First-principles data

Crystal	Case	Functional	Remark	Result
(CH3)2NNH2(ads) on Cl-precovered Ru(0001) with an Cl areal density of 5.9 × 10^14 cm⁻²	periodic surface cell of 1.02 square nanometres	r²SCAN+rVV10//rev-vdW-DF2	the same calculation in rev-vdW-DF2 missed its lab check on clean surfaces	E_ads (negative if bound) -1.63 eV; change in adsorbate binding energy from the clean surface (positive = weakened, negative = strengthened) 0.44 eV
RhF6 adsorbed on Rh(111) precovered with 11.9 Al per nm²	1.01 nm² cell	r²SCAN+rVV10//rev-vdW-DF2	the same calculation in rev-vdW-DF2 missed its lab check on clean surfaces; it may split as it lands; the search may have missed a lower arrangement of the layer; the slab's lower magnetic state isn't used	E_ads (negative if bound) -9.41 eV
SiMe4 adsorbed on GaN(0001), with NH2 on three in four of the top Ga atoms and NH3 on the rest	associative (non-dissociative) adsorption at 0.95 nm⁻²	r²SCAN+rVV10	not checked against measurements; the slab has an unscreened polarization field	adsorption energy E_ads (negative = exothermic) -0.35 eV
SiH3CH3 adsorbed on the mixed nickel/silicon-terminated (111) face of NiSi already covered with 2.6 PF3 species per square nanometer	periodic surface cell of 1.16 square nanometres	RPBE//rev-vdW-DF2	the same calculation in rev-vdW-DF2 missed its lab check on clean surfaces	E_ads (negative if bound) 0.36 eV; change in adsorbate binding energy from the clean surface (positive = weakened, negative = strengthened) 0.21 eV
atomic Cl adsorbed on Ni-terminated δ-Ni2Si(100) (axes b < a < c) precovered with 5.7 Cl per nm²	periodic surface cell of 1.05 square nanometres	optB88-vdW//rev-vdW-DF2	the same calculation in rev-vdW-DF2 missed its lab check on clean surfaces	E_ads (negative if bound) -3.17 eV; change in adsorbate binding energy from the clean surface (positive = weakened, negative = strengthened) 0.33 eV
Al(CH3CH(CH2)CH3)Cl2(ads) on Al-terminated ZrAl3(110) in the D0₂₃ structure	-	rev-vdW-DF2	this method missed its lab check	E_ads (negative if bound) -2.10 eV; formation energy w.r.t. Al(s) + CH4(g) + HCl(g) + H2(g) -1.71 eV
CH2CHCHCO(ads) on RuAl(110) with Al/Ru termination	-	optB88-vdW//rev-vdW-DF2	the same calculation in rev-vdW-DF2 missed its lab check	E_ads (negative if bound) -2.66 eV; formation energy relative to CH4(g), H2O(g) and H2(g) 3.65 eV
atomic N adsorbed on α-quartz SiO2(10-10) with 7.6 vicinal silanols per nm²	coverage of 0.76 nm⁻²	rev-vdW-DF2//r²SCAN+rVV10	the same calculation in r2SCAN+rVV10 missed its lab check; at best metastable, as a reacted form is lower in r2SCAN+rVV10; a bond of the surface opens	adsorption energy E_ads (negative = exothermic) -0.58 eV; adsorption energy using one-half the total energy of free N2 as the zero 4.57 eV
CH3 adsorbed on the mixed aluminum/rhodium-terminated (110) face of RhAl already covered with 3.0 CH2CHCH2 species per square nanometer	periodic surface cell of 1.01 square nanometres	r²SCAN+rVV10//rev-vdW-DF2	the same calculation in rev-vdW-DF2 missed its lab check on clean surfaces	E_ads (negative if bound) -1.73 eV; change in adsorbate binding energy from the clean surface (positive = weakened, negative = strengthened) 0.17 eV
H2 on Si-terminated CoSi2(111) with 10.8 H atoms per nm² preadsorbed	periodic surface cell of 1.12 square nanometres	RPBE//rev-vdW-DF2	the same calculation in rev-vdW-DF2 missed its lab check on clean surfaces	E_ads (negative if bound) 0.02 eV; change in adsorbate binding energy from the clean surface (positive = weakened, negative = strengthened) 0.00 eV
ClF3 on Si(111) terminated by one Cl atom per surface Si atom	associative (non-dissociative) adsorption at 0.87 nm⁻²	rev-vdW-DF2//r²SCAN+rVV10	not checked against measurements; at best metastable, as a reacted form is lower in r2SCAN+rVV10	adsorption energy E_ads (negative = exothermic) -0.20 eV
Ti(OiPr)4 adsorbed on Ge(100)-(2×1), with one OH and one H on each dimer, and every OH on the same side of the row	associative (non-dissociative) adsorption at 0.39 nm⁻²	ωB97M-V//r²SCAN+rVV10	not checked against measurements; at best metastable, as a reacted form is lower in r2SCAN+rVV10	adsorption energy E_ads (negative = exothermic) -1.22 eV